| crystal | symmetry | theory | theoretical direct gap Eg,dir [eV] |
|---|---|---|---|
| Al6 O12 S1 Sr4 | I-43m | DFT (LDA) | 3.071 |